Calculated properties

## cobalt palladium nickel silicide (CoPdNiSi6) (P3m1)
MACE-MPA-0 (machine-learned potential) results
lowest optical phonon at the zone centre (negative if imaginary): 50.74 cm⁻¹

## TiWCo4Ag2 (P-4m2)
TM results
remark: doubtful: it includes the strain energy of another functional's geometry
formation energy: 0.27 eV/atom